Calculated properties

| Compound | Case | Method | Remark | TS energy vs. gas-phase reactant [eV] |
|---|---|---|---|---|
| reaction Ru(cymene)(chd)* → Ru(cyclo[CH2CHCHCHCHCH])(cymene)* + H* on Ru(0001) precovered with 5.7 CO per nm² | 1.59 nm² cell, chd: 1,3-cyclohexadiene, cymene: p-cymene | r2SCAN+rVV10//rev-vdW-DF2 | the same calculation in rev-vdW-DF2 missed its lab check on clean surfaces' barriers; any barrier to entering the layer is left out | -1.75 |
| formation of a CH3C(CH2)(CH3)N ligand from surface-bound Mo((CH3)3CN)2(N(CH3)2)2 with loss of H*, giving Mo(CH3C(CH2)(CH3)N)((CH3)3CN)(N(CH3)2)2* on Mo(321) with a 16.2 B/nm² precoverage | cell cross-section 1.67 nm^2 | rev-vdW-DF2 | this method missed its lab check on clean surfaces' barriers; the barrier may be far too high, as the path may not begin at the reactant's lowest pose | -2.90 |
| reaction HCOOH* → HCO* + OH* on Ir(111) precovered with 2.5 Me-amd per nm² | 1.61 nm² cell, Me-amd: N,N'-dimethylacetamidinate | r2SCAN+rVV10//rev-vdW-DF2 | the same calculation in rev-vdW-DF2 missed its lab check on clean surfaces' barriers; any barrier to entering the layer is left out | -0.74 |
| reaction Rh(EtCp)(cod)* → Rh(EtCp)* + cod* on Rh(211) | cod: 1,5-cyclooctadiene | rev-vdW-DF2 | this method missed its lab check; the barrier may be far too high, as the path may not begin at the reactant's lowest pose; DFT didn't follow the whole path | -2.82 |
| Al(CH3)3(ads) → Al(CH3)2(ads) + CH3(ads) on Al3Ta(110) (Al termination, I precoverage 5.7 nm⁻²) | cell cross-section 1.4 nm^2 | rev-vdW-DF2 | this method missed its lab check on clean surfaces' barriers; any barrier to entering the layer is left out; only an estimate, as no saddle converged | -0.27 |